With DFT (PBEsol), we obtain for Mg2NiGa3 (R-3m) a formation energy of -0.25 eV/atom.